Simulation summary

evGW0@r2SCAN predicts that ordered In0.8Al0.2As (I-4) has a computed bandgap of 0.79 eV. PBEsol predicts that Rb2BaSnI6 (R3) has a bulk modulus of 14 GPa. PBEsol gives Al2WO6 (P-31m) (at 2.5 GPa) (remark: without LO-TO splitting) a highest-frequency Γ mode without LO–TO splitting of 871 1/cm. RS-DDH gives Li3AsSe3S (Cm) (lattice parameters set to Li3SbSe3S values) a computed direct band gap of 2.986 eV. HSE12 gives ordered MgAl1.5In1.5 (C222) a DOS near EF (about ±0.4 eV) of 0.326 states/eV per atom, a max. Γ phonon freq. (computed cell) of 236.4 1/cm and an E_mix (ref. MgIn3 and MgAl3, both I4/mmm) of 65.96 meV per atom. r2SCAN+rVV10 gives RbVOBr3Cl (P1) a formation energy from the elements of -1.75 eV per atom. PET-OMat-S+D3(BJ) (machine-learned potential) gives Bi3SbSe2Te4 (R3m) (-1.5% strain applied along the [1-100] axis) a strain-induced change in total energy of 0.823 meV per atom and a uniaxial stress σ (positive in tension) of -0.545 GPa. PBEsol predicts that HfAg2 (P6/mmm) has a Debye temperature (elastic) of 255.4 K. rev-vdW-DF2 gives B2 MnPd (Pm-3m) (+2.4% biaxial strain in (001), no Poisson relaxation) (remark: not the ground state) a net magnetic moment μ of 2.22 Bohr magnetons per atom. LDA gives Hf2NbS3Te3 (P3m1) a DOS near EF (about ±0.2 eV) of 0.542 states/eV per atom. SCAN+rVV10 gives CoTiO3 (R-3) (remark: doubtful: it includes the strain energy of another functional's geometry) a formation energy from the elements of -2.61 eV per atom. When it is measured, the formation enthalpy is -1207 kJ/mol (298 K). HSE12 predicts that Zn2GeSiN4 (Pm) has a computed direct band gap of 2.444 eV. r²SCAN predicts that WV2C3 (Cm) has a DOS near EF (about ±0.2 eV) of 0.784 states/eV per atom, a direction-averaged ωp of 3.713 eV and a direction-averaged resistivity scaling figure of merit (ρ0λ) of 9.854 10⁻¹⁶ Ω m². PBEsol predicts that LaIr2B2 (Fddd) has a DOS near EF (about ±0.2 eV) of 0.434 states/eV per atom. Stillinger-Weber (force field) predicts that CdHgZn2S4 (Cm) (at 4 GPa) has an atomic volume of 21.2 Å³/atom. PBEsol gives Zn2Ge2PAs3 (C2) an effective mass of electrons of 0.04 mₑ. PBEsol gives W2Co3Cu (R-3m) an atomic volume of 11.8 Å³/atom. PET-OMat-S (machine-learned potential) gives Al5N2P2As (R3m) (-3% strain applied along the [1-100] axis) an atomic volume of 16.6 Å³/atom. HISS predicts that BaCo2Sb2 (I4/mmm) (lattice parameters set to BaRh2Sb2 values) (remark: doubtful: the cell isn't fully relaxed) has a computed bandgap of 0.00 eV. r²SCAN gives MnCoF6 (R-3) (remark: not the ground state; doubtful) a hole effective mass (harmonic mean over directions) of 5.008 mₑ. r²SCAN predicts that CdHgSnGeAs4 (I-4) has a DOS near EF (about ±0.4 eV) of 0.132 states/eV per atom, a max. Γ phonon freq. (computed cell) of 257.2 1/cm and an E_mix (ref. Cd2SnGeAs4 and Hg2SnGeAs4, both I-42m) of 0.782 meV per atom. r²SCAN gives LiRh (P-6m2) an atomic volume of 13.1 Å³/atom. PET-MAD-S 1.6 (machine-learned potential) gives Mg3Cu2In (P4/mmm) (+1.5% biaxial strain in (001), no Poisson relaxation) (remark: without LO-TO splitting) a highest-frequency Γ mode without LO–TO splitting of 274 1/cm. PBEsol gives GeSiC (P3m1) a frequency of the lowest Γ-point optical mode (negative values denote imaginary frequencies) of 81.94 1/cm.